Computed values

Q: What does r²SCAN give for Sb substituting for S (site 3 of 7) in Cd4HgZn2S7 in Cm (1 in 21)?
A: The substitution energy is 2.79 eV.

Task: estimate the r2SCAN+SOC result for a neutral Hf vacancy in Hf3ZrC4 in Pm-3m (32-atom cell, from the pure elements) (remark: doubtful: the cell's symmetry or starting geometry may have kept it from a lower structure).
Answer: formation energy 9.48 eV

Q: What does r2SCAN+SOC give for the neutral point defect Al_Sn in rhombohedral AlS₂Sn in R-3m, no. 166 (calculated in a cell of 28 atoms)?
A: The density of states within about 0.4 eV of the Fermi level is 0.146 states/eV per atom.

Q: What does r²SCAN give for orthorhombic AlBaGaSe₄ in Ama2, no. 40?
A: The electron effective mass is 0.46 electron masses.

Task: estimate the SevenNet-0 (machine-learned potential) result for rhombohedral Ni₇W₆ in R-3m, no. 166.
Answer: formation energy -0.17 eV per atom

Q: What does HSE give for hexagonal B₇CSc₄ in P6/mmm, no. 191 (long dopant–dopant distance)?
A: The density of states within about 0.4 eV of the Fermi level is 0.220 states/eV per atom.

Task: estimate the HSE result for the point defect Sb_Se (next to 2 Cd, 1 Hg and 1 Zn) in orthorhombic ordered Cd₀.₃₇₅Hg₀.₃₇₅Zn₀.₂₅Se in Cmm2, no. 35 (substitution level 1/16).
Answer: calculated widest gap near the Fermi level 0.501 eV and calculated gap between filled and empty levels 0.000 eV

Task: estimate the GGA-PBEsol result for cubic CMg₆SiTe₂ in Fm-3m, no. 225 (remark: doubtful: the cell and its end members may not have kept one structure).
Answer: energy of mixing from Mg3CTe and Mg3SiTe in the Pm-3m structure -32.51 meV/atom

Q: What does EAM (force field) give for orthorhombic Ta₁₁W in Cmmm, no. 65?
A: The shear modulus (Hill average) is 72.89 GPa, the Young's modulus (Hill average) is 195.1 GPa, the Poisson's ratio (Hill average) is 0.338, the longitudinal speed of sound in a polycrystal is 4.198 km/s, the transverse speed of sound in a polycrystal is 2.076 km/s and the elastic Debye temperature is 265.8 K.

Q: What does PET-MAD-S 1.6 (machine-learned potential) give for monoclinic Cs₂MoO₂S₂ in C2/c, no. 15?
A: The volume is 28.9 Å³ per atom.

Q: What does HSE give for ScBi2S4Br in C2/m?
A: The calculated widest gap near the Fermi level is 2.586 eV and the calculated gap between filled and empty levels is 2.586 eV.

Task: estimate the GGA-PBEsol result for LiSbS in P21/m.
Answer: shear modulus (Hill average) 19.66 GPa, Young's modulus (Hill average) 48.81 GPa, Poisson's ratio (Hill average) 0.241, longitudinal speed of sound in a polycrystal 3.829 km/s, transverse speed of sound in a polycrystal 2.236 km/s and elastic Debye temperature 261.0 K

Q: What does r2SCAN+rVV10 give for a (010) slab of orthorhombic Pb₄Se₂SnTe₃ in Imm2, no. 44 (9.5 Å slab)?
A: The ionization energy is 4.59 eV.

Task: estimate the HSE result for Ti3TaAl8 in Amm2.
Answer: density of states within about 0.4 eV of the Fermi level 0.278 states/eV per atom

Q: What does GGA-PBEsol give for a (100) slab of orthorhombic GaMgSc in Pnma, no. 62 (13.0 Å slab)?
A: The surface energy is 1.37 J/m².

Task: estimate the HSE result for orthorhombic O₄TiW in P2₁2₁2, no. 18 (remark: doubtful: it includes the strain energy of another functional's geometry).
Answer: formation energy -2.37 eV per atom

Task: estimate the HSE result for the point defect Pb_Ti (site 2 of 4) in tetragonal Cr₃N₇Ti₄ in I4mm, no. 107 (Pb doping level: 25%) (remark: not the ground state).
Answer: net spin moment of the cell 7.778 μB and largest spin moment on one atom 2.495 μB

Q: What does PBEsol+U give for a (010) slab of monoclinic CuSbSe₃Sn in P2₁/m, no. 11 (10.0 Å slab) (remark: doubtful: it includes the strain energy of another functional's geometry)?
A: The surface energy is 0.38 J/m².

Task: estimate the HSE result for CoAu3Cu2Sn6 in C2/m.
Answer: calculated band gap 0.00 eV

Q: What does MACE-MPA-0 (machine-learned potential) give for the neutral point defect Si_Ti (11-fold site) in orthorhombic Ge₂SiTi₅ in Fmmm, no. 69 (32 atoms per supercell, pure elements as reference)?
A: The formation energy is 1.41 eV.

Task: estimate the r²SCAN result for monoclinic Cd₃S₂Se in C2/c, no. 15.
Answer: mean distance from Se to its 6 nearest neighbours 2.813 Å

Task: estimate the r2SCAN+rVV10 result for the neutral point defect V_Fe in rhombohedral Co₃FeSi₄ in R3, no. 146 (32 atoms per supercell, pure elements as reference) (remark: doubtful: it includes the strain energy of another functional's geometry).
Answer: formation energy 0.74 eV

Task: estimate the r²SCAN result for a (110)-oriented film of BaPdS₂ (around 11 angstroms thick, outermost barium swapped out for lead).
Answer: electron affinity 4.05 eV

Task: estimate the r2SCAN+D4+SOC result for the point defect Ag_Zn (site 3 of 3) in tetragonal SrZn₁₁ in I4₁/amd, no. 141 (substitution level 1/22).
Answer: density of states within about 0.4 eV of the Fermi level 0.194 states/eV per atom